First-principles data

compound	symmetry	method	result
SrCaHfZrO6	F-43m	DFT (r2SCAN)	heat of formation -3.6 eV/atom
rhombohedral SnPbSSe	R3m	DFT (r2SCAN)	calculated lowest direct bandgap 0.263 eV